First-principles data

Task: estimate the r²SCAN+D3(BJ) result for zirconium on the molybdenum site in 2H-MoSe2 (1 in 8).
Answer: calculated largest eigenvalue gap in the neighborhood of the Fermi level 0.537 eV and calculated electronic gap between occupied and empty levels 0.000 eV
Experiment gives undoped MoSe2 (2H, P63/mmc) a band gap of 1.1 eV (indirect, bulk).

Q: What does r²SCAN give for the tetragonal FrK2CrO4 (100) surface in I-42m, No. 121 (9.6 Å film)?
A: The magnetic moment per atom is 0.12 μB/atom.

Task: estimate the GGA-PBEsol result for the (10-10) surface of Cd5ZnS2Se4 in P31m (6.3 Å film).
Answer: E_surf 0.38 J m⁻²

Task: estimate the r²SCAN+rVV10 result for the B2 OsAl (110) surface (10.6 Å film).
Answer: work function Φ 5.02 eV

Task: estimate the GGA-PBEsol result for a neutral magnesium-on-silver antisite in rhombohedral SrMgAgZn in R3m, No. 160 (32-atom cell, from the pure elements).
Answer: defect formation energy 0.68 eV

Task: estimate the BEEF-vdW result for tetragonal HfFeIr2Ni2Ga2 in P-4m2, No. 115.
Answer: DOS near EF (about ±0.4 eV) 0.556 states/eV per atom, spin polarization near the Fermi level -36.46 % and highest spin magnetic moment among all atomic sites 2.478 Bohr magnetons

Q: What does HSE give for magnesium on the aluminum site (next to 2 P and 2 Sb) in monoclinic In2AlPSb2 in Cm, No. 8 (1 in 6) (remark: doubtful: it includes the strain energy of another functional's geometry)?
A: The ΔE_sub is 0.09 eV.

Task: estimate the r²SCAN-L result for a neutral zirconium-on-hafnium antisite in monoclinic Hf2ZrW3C6 in C2/m, No. 12 (24-atom cell, from the pure elements) (remark: doubtful: it includes the strain energy of another functional's geometry).
Answer: defect formation energy 0.18 eV

Q: What does GGA-PBEsol give for arsenic on the oxygen site (site 3 of 3) in monoclinic InMoO4F in C2/m, No. 12 (1 in 16)?
A: The calculated electronic gap between occupied and empty levels is 0.758 eV.

Task: estimate the r²SCAN+D4 result for the α-TeO2 (100) surface (12.1 Å film).
Answer: E_vac − E_CBM 2.59 eV

Q: What does rVV10 give for a sheet of monoclinic Pt3SeS5 in Cm, No. 8 (1 layer) (remark: doubtful)?
A: The ionisation energy is 6.19 eV.

Task: estimate the PET-OMAD-S (machine-learned potential) result for a neutral tungsten vacancy defect in orthorhombic Ti3W in Cmcm, No. 63 (32-atom cell, W-rich).
Answer: defect formation energy 1.29 eV